Simulation summary

crystal; symmetry; case; method; remark; result
tetragonal Cs2PtH4 (100); P4_2/mnm, tetragonal; 6.1 Å slab; hybrid DFT (HSE06); -; "slab thickness between the outermost nuclei 4.999 angstrom; minimum nearest-neighbour distance 1.640 angstrom"
trigonal Ti6Ta2Mo (0001); P-3, trigonal; 8.4 Å slab; DFT-PBEsol; -; slab thickness between the outermost nuclei 7.179 angstrom
Ti4CoAl3; Cm; (010) surface, 6.0 Å film; DFT (r2SCAN); doubtful: the cells may differ in a second way, such as a distortion that only some of them made, so their differences needn't come from the stated change; slab thickness between the outermost nuclei 5.292 angstrom
NaHClBr; Cm; (010) surface, 4.4 Å film; DFT (r2SCAN); -; "slab thickness between the outermost nuclei 2.679 angstrom; minimum nearest-neighbour distance 1.437 angstrom"
tetragonal Cs2AuH5 (100); I4mm, tetragonal; 6.2 Å slab; hybrid DFT (HSE06); -; "slab thickness between the outermost nuclei 5.000 angstrom; minimum nearest-neighbour distance 1.625 angstrom"
MgH2OCl2; Pnma; (001) surface, 5.6 Å film; hybrid DFT (HSE06); -; "slab thickness between the outermost nuclei 6.072 angstrom; minimum nearest-neighbour distance 0.960 angstrom"
trigonal BaAlSnH (11-20); P3m1, trigonal; 4.6 Å slab; hybrid DFT (HSE06); -; "slab thickness between the outermost nuclei 4.568 angstrom; minimum nearest-neighbour distance 1.667 angstrom"
hexagonal CaHSBr (11-20); P6_3mc, hexagonal; 4.3 Å slab; hybrid DFT (HSE06); -; "slab thickness between the outermost nuclei 2.663 angstrom; minimum nearest-neighbour distance 1.349 angstrom"
trigonal BaBePH (11-20); P3m1, trigonal; 6.0 Å slab; hybrid DFT (HSE06); -; "slab thickness between the outermost nuclei 5.784 angstrom; minimum nearest-neighbour distance 1.421 angstrom"
PdFeOTe; P4/nmm; (101) surface, 10.5 Å film; DFT-PBEsol; -; "slab thickness between the outermost nuclei 10.15 angstrom; minimum nearest-neighbour distance 1.885 angstrom"
hexagonal NaFeH3 (11-20); P6_3/mmc, hexagonal; 7.5 Å slab; DFT-PBEsol; -; "slab thickness between the outermost nuclei 7.120 angstrom; minimum nearest-neighbour distance 1.671 angstrom"
monoclinic Na3VBr6 (100); C2, monoclinic; 10.1 Å slab; DFT (r2SCAN); doubtful: the cells may differ in a second way, such as a distortion that only some of them made, so their differences needn't come from the stated change; slab thickness between the outermost nuclei 11.23 angstrom